Computed values

Compound, Space group, measured, Theory, Result
Zr6CrTe2, P-62m, -, r²SCAN, C11 178 GPa; C12 90.6 GPa; C13 78.5 GPa; C33 129 GPa; C44 69.0 GPa
K2Sm2IrO7, R-3c, -, r²SCAN, C11 131 GPa; C12 58.1 GPa; C13 62.1 GPa; C33 189 GPa; C44 48.1 GPa; C14 -0.3 GPa
Zr2Ni3Al5, Cmc21, -, r²SCAN, C11 256 GPa; C12 75.3 GPa; C13 99.7 GPa; C22 252 GPa; C23 81.7 GPa; C33 212 GPa
defect chalcopyrite mercury gallium sulfide, I-4, -, r²SCAN, C16 1.5 GPa
NbV6Mo5, Cmmm, -, r²SCAN, C44 27.3 GPa; C55 23.8 GPa; C66 98.3 GPa
Ti2ZnO, Cmcm, -, r²SCAN, C11 268 GPa; C12 93.2 GPa; C13 84.2 GPa; C22 254 GPa; C23 102 GPa; C33 358 GPa
SrCoNiAs2, I-4m2, -, r²SCAN, C11 166 GPa; C12 28.2 GPa; C13 56.9 GPa; C33 76.2 GPa; C44 44.5 GPa; C66 46.5 GPa
MnPtSbO6, Pc, -, r²SCAN+U, C44 103 GPa; C55 103 GPa; C66 147 GPa; C15 3.4 GPa; C25 2.4 GPa; C35 -3.8 GPa
Y3MnAu5, R-3, -, r²SCAN, C15 0.7 GPa
β-Y2NCl3, -, -, r²SCAN, C46 4.0 GPa
CaY2Se4, P2/m, -, r²SCAN+rVV10, C44 29.7 GPa; C55 35.4 GPa; C66 35.5 GPa; C15 -14.1 GPa; C25 7.5 GPa; C35 -3.5 GPa
SmGG garnet, -, "C11 = 280.76 GPa (garnet, single crystal, 293 K), C12 = 113.5 GPa (garnet), C44 = 86 GPa (garnet)", r²SCAN, C11 287 GPa; C12 118 GPa; C44 88.4 GPa